First-principles data

isolated Co atom adsorbed at the B-type ledge of Ti(0001) (triangular microfacet geometry)
functional: DFT (PBEsol)
remark: the same calculation in r2SCAN+rVV10 missed its lab check on barriers; the program warned about an electronic state
barrier for descending the step by exchange, from its upper edge: 0.243 eV
Ehrlich-Schwoebel barrier by exchange (descent saddle less terrace saddle): 0.038 eV